We ran transition-state theory on HSE06-D3(BJ)//r2SCAN+rVV10 on the reaction BCl2* → BCl* + Cl* (decomposition of an adsorbed fragment; the group's Cl moves to a surface Ge atom that is three or more bonds from its site, and its B atom bonds to a surface Ge atom that is bonded to its site) at neighbouring atoms of two dimers in one row (Ge-BCl2 and Ge-Cl) on otherwise clean Ge(001)-(2×1) surface (A = 2.56 nm² per surface cell) (remark: r2SCAN+rVV10 missed its lab check on barriers) and found that its lg(k/s⁻¹) at 300 °C is 3.4, its lg(k/s⁻¹) at 400 °C is 4.7 and its lg(k/s⁻¹) at 500 °C is 5.7.
When the pair of off-center substitutional F atoms on Mo sites in Mo [Im-3m] (supercell size: 108 sites) is calculated with RPBE on rescaled r2SCAN geometries (remark: not checked against measurements; may include binding to the vacancy beside F; the two sharing one site, which wasn't tried, may be lower; the interaction reaches far, so further shells and periodic images may matter; only an order of magnitude, with no vibrational entropy), the log10 of the equilibrium association constant K = [XY]/([X][Y]) in dilute solution at 100 °C (pair and free-solute concentrations per host atom) is 26.1 and the log10 of the equilibrium association constant K = [XY]/([X][Y]) in dilute solution at 400 °C (pair and free-solute concentrations per host atom) is 14.2.
When a C–Li defect pair (CN–LiAl) in wurtzite AlN [P63mc] (charge -2, C3v symmetry, atom: the defect's Li, with 3 N and 1 C as neighbours) is calculated with r2SCAN, the ωE (stiffest axis, all other atoms clamped) is 493 cm-1, the Einstein wavenumber along the intermediate principal axis (all other atoms fixed) is 486 cm-1 and the ν̃_E (softest axis, all other atoms fixed) is 404 cm-1.
We ran HISS on an interstitial H atom close to the interface of amorphous Al2O3 with single-layer MoS2 (0.4 Å into the monolayer MoS2 from interface 1, bonded to 1 O at charge +1, bonded to 1 S at charge -1, Fermi level at the VBM of monolayer MoS2, against H2 molecules) (remark: one site in one model; not checked against measurements) and found that its E_form(q = -1) is 3.30 eV.
When a substrate-free layer, 2.95 nm thick, parallel to the (001) plane of NbAs [I41md] (Nb-terminated upper face, dissimilar lower face, 20 atomic layers) is calculated with PBEsol on rescaled r2SCAN geometries, the highest atom-resolved magnetic moment is 0.77 μ_B, the algebraically smallest magnetic moment on any atom (largest moment defined as positive) is -0.02 μ_B and the sum of local magnetic moments per 20-atom cell is 0.78 μ_B.
We ran r2SCAN on IrAl3 [P63/mmc] (Na3As-type structure, in tension along [2-1-10], other stresses relaxed) and found that its lateral strain ε_lat parallel to [0001] at 1% axial extension is 0.0 % and its lateral strain ε_lat parallel to [0001] at 2.5% axial extension is -0.1 %.
When an N atom (bonded to 2 C and Hf, and to Si of the surface; one of 3 alike) of intact adsorbed Hf(NEtMe)4 on adsorbate-free β-Si3N4(0001) (coverage 0.67 × 10¹⁴ cm⁻²) is calculated with r2SCAN ΔSCF on r2SCAN+rVV10 geometries (remark: not checked against measurements; the surface is metastable, as it has a lower form; partly dissociated, with a bond stretched by over 18%), the XPS chemical shift of N 1s referenced to N bonded to 2 C and one Hf in TEMAHf vapor is 1.78 eV, the initial-state N 1s binding energy shift with respect to N bound to 2 C and Hf in gaseous TEMAH is 2.76 eV and the screening contribution to the N 1s binding energy shift with respect to N bound to 2 C and Hf in gaseous TEMAH is -0.98 eV.
We ran RPBE on r2SCAN geometries on substitutional Zn on the Ru site in amorphous Ru72B28 (mean of the per-site values) (remark: not checked against measurements; a learned potential made the glass; other atoms move most in some hops; some hops end in hardly any well; sites were chosen for an easy hop of the host's atom) and found that its barrier to jump into a neighbouring Ru vacancy is 0.43 eV.
When the band of the Hf-Cl stretch of Cl bonded to Hf (the lower in wavenumber of 2 such; one mode per cell) at the reacting site after the step Ta-O-H* + HfCl4 → Ta-O-HfCl3* + HCl (earlier: TaCl5 binds at O-H and loses Cl as HCl, then H2O replaces the grafted group's Cl with OH, releasing HCl (four times)) on α-cristobalite SiO2(101) slab bearing 4.9 single silanols (≡Si-OH) per square nanometer of surface (in-plane cell area of 1.6 nm²) is calculated with r2SCAN+rVV10 (remark: the product may have lower forms; less sure, as it couples to atoms that were held), the proportion of the band due to the named motion is 71 %.
When an interstitial Ag atom (Ag(i)) in inverse spinel SnZn2O4 [P4122] (optimal growth conditions for doping, Ag at 0 eV on a chemical-potential scale where the pure element is 0) is calculated with r2SCAN with HSE06 band edges (remark: a lower state may be missing; not checked against measurements), the defect formation energy of the +2 charge state for EF at the valence band edge is -0.31 eV, the defect formation energy of the +1 charge state for EF at the valence band edge is 0.82 eV and the E_form (EF at midgap) is 2.46 eV.
We ran HSE06 ΔSCF on r2SCAN geometries on a Zn atom (with a share of the trapped electrons; neighbours O at 1.97, 1.99 and 2.21 Å; nearest metal Ga at 2.34 Å; 2.04 Å from the defect) at an O vacancy (charge 0; the missing O was bonded to 1 In, 1 Ga and 2 Zn; nearest metals Ga at 1.7 Å, Zn at 2.0 Å, In at 2.4 Å, Zn at 2.5 Å and Ga at 3.2 Å) in amorphous In-Ga-Zn oxide (In:Ga:Zn = 3:2:1) (remark: not checked against measurements; a learned potential made the glass) and found that its Zn 2p binding energy relative to the average for zinc in the defect-free film is -0.12 eV.
We ran optB88-vdW on rev-vdW-DF2 geometries on an ordered monolayer of the sulfonic acid C6H6O3S (R-SO3H → RSO3* + ½ H2, R = phenyl) on clean Ir(111) (packing density 4.49 molecules/nm², 2 per supercell) (remark: this kind of calculation missed its lab check; such changes were mostly too negative; noisy by about 0.05 eV) and found that its work function shift ΔΦ on coating is -3.31 eV.
When a surface O atom (bonded to H and Hf, and to Ta of the adsorbate; donating an H bond to O; level with the adsorbate-free surface's top heavy atom) beside the adsorbed product of the step O-H* + Ta(NMe2)5 → O-Ta(NMe2)4* + HNMe2 on amorphous HfO2 with 6.7 OH per nm² (coverage 0.84 per nm²) is calculated with r2SCAN ΔSCF on r2SCAN+rVV10 geometries (remark: its lab check passed, but had no case like this; one small patch, and a learned potential made the glass; the product may have lower forms), the O 1s BE (vs. E_vac of the adsorbate-free surface, one-point calibration to experiment) is 535.63 eV, the O 1s BE shift from the substrate signal is 1.28 eV, the initial-state term of ΔEB(O 1s) relative to the substrate line is 0.60 eV and the relaxation contribution to the O 1s chemical shift with respect to the substrate peak is 0.68 eV.
When cation-codoped polar orthorhombic ZrO2 containing Mg (6.25% of cation sites) and W (6.25% of cation sites) (cell relaxed to zero stress, single Zr28Mg2W2O64 SQS, all units switched together through Pbcm, oxygen penetrating the cation planes) is calculated with PBEsol (remark: not checked against measurements), the ferroelectric switching barrier is 121.5 meV per formula unit, the end-point energy difference of the switching path (final minus initial) at fixed dopant arrangement is 2.1 meV per formula unit and the Psp (half the switching charge along c) is 68.3 μC cm⁻².
When the reaction RuCl4* → RuCl3* + Cl* on Al-terminated RuAl(100) precovered with 2.8 CH3CH(CH2)CH3 per nm² (in-plane cell area 1.07 nm²) is calculated with RPBE//rev-vdW-DF2 (remark: the layer rearranges into a higher form than its reference, and a lower one may exist), the forward activation barrier from the adsorbed reactant is 0.38 eV.
When an O atom (bonded to 2 Ga and 1 Zn; 2.74 Å from the defect) at an O vacancy (charge +2; the missing O was bonded to 2 Ga and 1 Zn; nearest metals Ga at 2.7 Å, Ga at 3.2 Å, Ga at 3.3 Å, Zn at 3.4 Å and Ga at 3.5 Å) in gallium zinc oxide (amorphous, 1 Ga per 1 Zn) is calculated with r2SCAN (remark: not checked against measurements; a learned potential made the glass; includes a lasting rearrangement of the glass; without the cell's charged background, about 0.2 eV higher per unit of positive charge; with the core hole its sign may differ), the initial-state O 1s core-level binding energy shift relative to the O average in the defect-free film is 0.30 eV and the defect-induced initial-state shift in the O 1s binding energy of the same atom is 0.21 eV.